With r2SCAN+rVV10, we obtain for a sheet of Mo2S2SeTe (+0.8% biaxial strain in its plane) a spectral absorptance of the suspended film at a wavelength of 589 nm of 7.798 % and a spectral absorptance of the suspended film at a wavelength of 193 nm of 13.71 %.
With GW (G0W0@r2SCAN), we obtain for a sheet of Pb2SeTe (on the lattice of Sn2SeTe) a spectral absorptance of the suspended film at a wavelength of 589 nm of 5.824 % and a spectral absorptance of the suspended film at a wavelength of 193 nm of 8.317 %.